{"formula": "amorphous Ga-Zn oxide (Ga:Zn = 1:5)", "case": "Zn atom (bonded to 5 O; to 4 O without the defect; 3.35 Å from the defect) at an O vacancy (charge +2; the missing O was bonded to 4 Zn; nearest metals Zn at 1.6 Å, Zn at 1.9 Å, Zn at 2.2 Å, Zn at 2.5 Å and Zn at 3.1 Å)", "xc": "r2SCAN", "remark": "not checked against measurements; a learned potential made the glass; includes a lasting rearrangement of the glass; without the cell's charged background, about 0.2 eV higher per unit of positive charge; with the core hole its sign may differ", "Zn 1s binding energy shift in the initial-state approximation, relative to the Zn mean in the pristine film [eV]": 0.10, "initial-state chemical shift of the Zn 1s XPS binding energy from the same atom's defect-free value [eV]": -0.45}
{"formula": "amorphous In-Zn oxide (In:Zn = 2:1)", "case": "Zn atom (bonded to 4 O; 3.64 Å from the defect) at an O vacancy holding one H (charge -1; as H on metal; the missing O was bonded to 3 In; nearest metals In at 1.8 Å, In at 2.0 Å, In at 3.0 Å, In at 3.5 Å and Zn at 3.5 Å)", "xc": "r2SCAN", "remark": "not checked against measurements; a learned potential made the glass; it may ionize in a larger cell; metals trap two of the electrons, and in HSE06 such forms are almost never as stable as charge +1; includes a lasting rearrangement of the glass; without the cell's charged background, about 0.2 eV higher per unit of positive charge; with the core hole its sign may differ", "Zn 1s binding energy shift in the initial-state approximation, relative to the Zn mean in the pristine film [eV]": -0.01, "initial-state chemical shift of the Zn 1s XPS binding energy from the same atom's defect-free value [eV]": 0.02}